{"formula": "NH4V(NH3)O(PO4)", "sg": "P21", "xc": "r2SCAN+U+rVV10", "upper-bound estimate of the polarization reversal barrier Eb [meV/atom]": 123}
{"formula": "TeSe2", "sg": "P21", "xc": "r2SCAN+rVV10", "upper-bound estimate of the polarization reversal barrier Eb [meV/atom]": 12.3, "polar double-well depth (upper bound) [meV/atom]": -5.1, "upper bound on the theoretical polarization switching field [MV/cm]": 2.0, "energy of the nonpolar reference structure relative to the polar phase [meV/atom]": 12.3}
{"formula": "Ca2Ti3O8", "sg": "P63mc", "xc": "r²SCAN", "upper-bound estimate of the polarization reversal barrier Eb [meV/atom]": 339, "polar double-well depth (upper bound) [meV/atom]": 88.0, "upper bound on the theoretical polarization switching field [MV/cm]": 810, "energy of the nonpolar reference structure relative to the polar phase [meV/atom]": 88.0}